Calculated properties

Q: What does DFT (PBE) give for FeMn6N2Pt (space group P4/mmm) (remark: doubtful)?
A: The density of states within about 0.2 eV of the Fermi level is 0.928 states/eV per atom, the spin polarisation near the Fermi level is 14.39 % and the largest spin moment on one atom is 3.225 μB.

Q: What does r2SCAN+rVV10 give for S4VW (space group P-6m2) (+3% biaxial strain parallel to (10-10))?
A: The density of states within about 0.2 eV of the Fermi level is 0.123 states/eV per atom, the spin polarisation near the Fermi level is -54.77 % and the largest spin moment on one atom is 0.877 μB.

Q: What does DFT (PBE) give for CrF6FeNa2 (space group C2/m)?
A: The density of states within about 0.2 eV of the Fermi level is 0.437 states/eV per atom, the spin polarisation near the Fermi level is -22.99 % and the largest spin moment on one atom is 3.285 μB.

Task: estimate the BLYP result for AuPtSn2 (space group P-3m1).
Answer: density of states within about 0.2 eV of the Fermi level 0.443 states/eV per atom and mean Fermi velocity 7.118 10⁵ m/s

Task: estimate the WC result for Ti2CN (space group R-3m).
Answer: density of states within about 0.2 eV of the Fermi level 0.335 states/eV per atom and mean Fermi velocity 5.930 10⁵ m/s

Task: estimate the optB88-vdW result for Ag3Au (space group Pm-3m) (fixed Ag3In cell).
Answer: density of states within about 0.2 eV of the Fermi level 0.294 states/eV per atom

Task: estimate the DFT (LDA) result for beta-tin silicon.
Answer: density of states within about 0.2 eV of the Fermi level 0.354 states/eV per atom and mean Fermi velocity 12.78 10⁵ m/s

Q: What does optB88-vdW give for rock-salt ZrN (space group Fm-3m)?
A: The density of states within about 0.2 eV of the Fermi level is 0.339 states/eV per atom and the mean Fermi velocity is 10.08 10⁵ m/s.

Q: What does optB88-vdW give for ordered ZrTa0.5Nb0.5Si2 (space group P2/m) (-2% biaxial strain parallel to (100))?
A: The density of states within about 0.2 eV of the Fermi level is 0.558 states/eV per atom.

Q: What does DFT (PBEsol) give for HgMnNi2 (space group Fm-3m) (fixed Ni2MnIn cell)?
A: The density of states within about 0.2 eV of the Fermi level is 0.682 states/eV per atom, the mean Fermi velocity is 4.245 10⁵ m/s, the spin polarisation near the Fermi level is -40.12 % and the largest spin moment on one atom is 3.534 μB.

Task: estimate the DFT (PBEsol) result for ordered Hf0.5Ti0.5N (space group P4/mmm).
Answer: density of states within about 0.2 eV of the Fermi level 0.400 states/eV per atom and mean Fermi velocity 7.478 10⁵ m/s

Q: What does DFT (PBEsol) give for CuCdSi (space group Fmmm)?
A: The density of states within about 0.2 eV of the Fermi level is 0.330 states/eV per atom.

Task: estimate the DFT (PBE) result for C5Hf2NbTi2 (space group R3m).
Answer: density of states within about 0.2 eV of the Fermi level 0.233 states/eV per atom

Q: What does DFT (r2SCAN) give for TaW (space group Cmmm) (-1.2% biaxial strain parallel to (100))?
A: The density of states within about 0.2 eV of the Fermi level is 0.672 states/eV per atom and the mean Fermi velocity is 6.852 10⁵ m/s.

Task: estimate the MS2 result for Ge2Ga2Te5 (space group P-3m1).
Answer: density of states within about 0.2 eV of the Fermi level 0.362 states/eV per atom

Q: What does vdW-DF-cx give for TaSbCl (space group P3m1) (at 2 GPa)?
A: The density of states within about 0.2 eV of the Fermi level is 0.427 states/eV per atom and the mean Fermi velocity is 5.393 10⁵ m/s.

Task: estimate the DFT (PBEsol) result for eta carbide (Fe2C) (+1.5% biaxial strain parallel to (100)).
Answer: density of states within about 0.2 eV of the Fermi level 0.811 states/eV per atom, spin polarisation near the Fermi level -52.85 %, largest spin moment on one atom 1.641 μB and mean in-plane stress, positive in tension 4.581 GPa

Task: estimate the DFT (r2SCAN) result for Ba2C6CdPt (space group Fm-3m).
Answer: density of states within about 0.2 eV of the Fermi level 1.037 states/eV per atom

Q: What does DFT (LDA) give for Al3Cu3MoW (space group Pmm2) (+0.8% strain applied along the [100] axis)?
A: The density of states within about 0.2 eV of the Fermi level is 0.515 states/eV per atom.

Task: estimate the DFT (LDA) result for Al4Se3Te3 (space group P2/m) (-0.75% biaxial strain in the (001) plane).
Answer: density of states within about 0.2 eV of the Fermi level 0.178 states/eV per atom

Q: What does DFT (PBE) give for N2TaW (space group P-6m2) (-1.5% biaxial strain parallel to (10-10))?
A: The density of states within about 0.2 eV of the Fermi level is 0.404 states/eV per atom and the mean Fermi velocity is 5.642 10⁵ m/s.

Q: What does DFT (PBE) give for orthorhombic palladium monosilicide (+0.8% biaxial strain parallel to (010))?
A: The density of states within about 0.2 eV of the Fermi level is 0.275 states/eV per atom.

Q: What does WC give for Ga3LaPd2 (space group P6/mmm)?
A: The density of states within about 0.2 eV of the Fermi level is 0.405 states/eV per atom.

Task: estimate the LAK result for CoTi (space group Pm-3m) (fixed CoFe cell).
Answer: density of states within about 0.2 eV of the Fermi level 0.556 states/eV per atom and largest spin moment on one atom 1.346 μB